Computed values

At the Meep, on r2SCAN with the gap of HSE06 level, SrGd₂Se₄ [I4̄2d, #122] shows a wire-grid extinction ratio at 365 nm of 8.5 dB and a wire-grid transmittance at 365 nm of 83 %. According to DD-r2SCANH with spin-orbit coupling, LaY₃Sc₄O₁₂ [Pm, #6] has an excess of the least direct gap over the band gap by DD-r2SCANH of 0.00 eV.